Simulation summary

Task: estimate the PBEsol ΔSCF on HSE06 geometries result for a Si atom (bonded to 1 H at 1.69 Å and 4 Si at 2.34 to 2.49 Å; bonded to the added H; 7.8 Å into the Si from the interface) at interstitial H (charge -1; 8.9 Å into the Si from the interface) in a stack of model 3 of the SiO₂/Si(001) interface (remark: atoms' shifts narrowly missed their lab check; one small model of the interface; the frozen core made Si's shifts 12% too large in test molecules).
Answer: core-level Si 2p binding-energy shift (relative to the mean line inside the Si without the defect) -0.42 eV, initial-state part of the Si 2p shift (relative to the mean line inside the Si without the defect) -0.44 eV and final-state (screening) part of the Si 2p shift (relative to the mean line inside the Si without the defect) 0.02 eV